{"compound": "triclinic LiLa2LuSi2O8F2", "space_group": "P-1, #2", "method": "r2SCAN", "shear modulus G [GPa]": 47, "Young's modulus (Y) [GPa]": 118}
{"compound": "TlGa3(BO3)4", "space_group": "R-3", "method": "r2SCAN", "B_0 [GPa]": 193}
{"compound": "monoclinic Ni3InSnS2", "space_group": "C2/m, #12", "method": "r2SCAN", "V/N [Å^3/atom]": 16.9}
{"compound": "orthorhombic TiTa11WSi3B14", "space_group": "Pmmn, #59", "method": "r2SCAN", "crystal density [g cm⁻³]": 12.37, "ΔE vs. competing phases [meV/atom]": 28, "cohesive energy E_c [eV per atom]": 7.48, "D(E_F) [per eV per atom]": 0.21}
{"compound": "orthorhombic RuOs", "space_group": "Pmma, #51", "system": "single copper impurity atom", "method": "PBEsol", "enthalpy of solution of Cu [eV]": 1.10, "solution energy of Cu referenced to its chemical potential at saturation [eV]": 1.10, "ΔV_rel(Cu) [Å3]": -1.4, "solution enthalpy difference (at saturation minus from the element) [eV]": 0.00}
{"compound": "cubic Ca3CdO4", "space_group": "Pm-3m, #221", "method": "G0W0 from r2SCAN", "calculated smallest vertical QP gap minus fundamental QP gap (G₀W₀ without e–h interaction) [eV]": 0.94}
{"compound": "tetragonal Na4Mg2SiAs4", "space_group": "I-42m, #121", "method": "r2SCAN", "V/N [Å^3/atom]": 23.3}
{"compound": "hexagonal TaGe2 (tantalum digermanide)", "space_group": "P6_222, #180", "system": "single gallium impurity atom", "method": "r2SCAN", "enthalpy of solution of Ga [eV]": -0.29, "solution energy of Ga referenced to its chemical potential at saturation [eV]": -0.22, "ΔV_rel(Ga) [Å3]": -0.1, "solution enthalpy difference (at saturation minus from the element) [eV]": 0.06}
{"compound": "tetragonal GeSe2 (germanium(IV) selenide)", "space_group": "P4_2/nmc, #137", "method": "r2SCAN+rVV10", "V/N [Å^3/atom]": 26.1}
{"compound": "cubic Hf3N4", "space_group": "I-43d", "method": "HSE06", "HSE06 bulk modulus [GPa]": 225, "elastic shear modulus μ at the HSE06 level [GPa]": 129, "modulus of elasticity (HSE06) [GPa]": 325, "experiment": "bulk modulus 250 GPa (cubic Th3P4 type, approximate, preliminary, pressure derivative fixed at 4)"}
{"compound": "rhombohedral CaTh2N3F", "space_group": "R-3m, #166", "method": "r2SCAN+rVV10", "formation energy [eV per atom]": -2.32}
{"compound": "rock-salt TiN", "space_group": "Fm-3m", "method": "r2SCAN", "crystal density [g cm⁻³]": 5.42, "ΔE vs. competing phases [meV/atom]": -67, "cohesive energy E_c [eV per atom]": 6.68, "D(E_F) [per eV per atom]": 0.41, "experiment": "density 5.44 g/cm³ (cubic, theoretical density), cohesive energy 6.63 eV per atom (cubic, atomization energy from thermochemical data at 298 K)"}
{"compound": "monoclinic Sn5O6", "space_group": "P2_1, #4", "system": "(101) slab", "method": "r2SCAN", "surface energy γ [J m⁻²]": 0.72}
{"compound": "rhombohedral Mo2O3 (molybdenum sesquioxide)", "space_group": "R-3c, #167", "method": "r2SCAN+U, under hydrostatic pressure", "bulk modulus under hydrostatic pressure [GPa]": 195}
{"compound": "cubic MgNi3B", "space_group": "Pm-3m, #221", "method": "r2SCAN+rVV10", "remark": "the magnetic order is undecided", "magnetic moment per atom [μB per atom]": 0.11}
{"compound": "tetragonal Ba3In2O6", "space_group": "I4/mmm, #139", "method": "r2SCAN", "calculated min. direct gap [eV]": 1.96}
{"compound": "tetragonal Zn4GeTe5", "space_group": "I-4, #82", "method": "HSE06", "calculated min. direct gap [eV]": 1.98}
{"compound": "Er2RhSi3", "space_group": "Fddd", "system": "neutral Er vacancy, Er-rich", "method": "r2SCAN", "defect formation energy [eV]": 4.77}
{"compound": "monoclinic Pb7CuTi15NbO40", "space_group": "Cm, #8", "system": "(010) slab", "method": "r2SCAN", "surface energy γ [J m⁻²]": 0.84}
{"compound": "orthorhombic CuAg5", "space_group": "Cmmm, #65", "method": "r2SCAN", "magnetic moment per atom [μB per atom]": 0.00}
{"compound": "monoclinic Zn3SnMo4O16", "space_group": "Cm, #8", "method": "r2SCAN", "crystal density [g cm⁻³]": 4.64, "ΔE vs. competing phases [meV/atom]": 97, "cohesive energy E_c [eV per atom]": 5.04}
{"compound": "hexagonal NaSc2S3", "space_group": "P6_3/mmc, #194", "system": "(10-11) slab", "method": "r2SCAN", "surface energy γ [J m⁻²]": 0.77}
{"compound": "YScAl", "space_group": "I4/mmm", "system": "species: N2 O2", "method": "r2SCAN", "negative of the reaction energy for N2 uptake [eV per molecule]": 9.56, "first-step gravimetric N2 capacity [%]": 2.9, "negative of the reaction energy for O2 uptake [eV per molecule]": 13.24, "first-step gravimetric O2 capacity [%]": 3.3}
{"compound": "cubic Li4(BH4)(NH2)3", "space_group": "I2_13, #199", "system": "(110) slab", "method": "r2SCAN", "surface energy γ [J m⁻²]": 0.31}